{"compound": "InGaZnO4 (amorphous, quench rate = 270 K/ps)", "system": "Ga atom (neighbours O at 1.87, 1.87 and 1.87 Å; H at 1.53 Å; nearest metal Zn at 3.02 Å; 1.53 Å from the defect) at an O vacancy holding one H (charge +1; as H on metal; the missing O was bonded to 1 In and 3 Zn; nearest metals Zn at 1.9 Å, Zn at 2.3 Å, In at 2.6 Å, Zn at 2.9 Å and Ga at 3.2 Å)", "method": "HSE06 on r2SCAN geometries", "remark": "such values missed their lab check; a learned potential made the glass; includes a lasting rearrangement of the glass", "C_Q (e²qQ/h) of ⁷¹Ga [MHz]": -30.0, "asymmetry parameter of the nuclear quadrupole interaction": 0.16}